Simulation summary

Crystal	Symmetry	Method	Average bond length from Se to its 5 closest atoms [Å]
triclinic Li₆Sb₂Se₅S	#1	DFT-PBEsol	2.614